Computed values

According to DFT (r2SCAN), B2 ruthenium aluminide has a root-mean-square band velocity at EF of 6.50 10⁵ m/s.
According to DFT (r2SCAN), the barium magnesium niobium oxide Ba₂MgNbO₆ [Fm-3m, cubic] has a root-mean-square band velocity at EF of 1.93 10⁵ m/s, a plasma frequency for light polarized along a of 1.79 eV, a plasma frequency along the b axis of 1.79 eV and a plasma frequency ωp along c of 1.79 eV.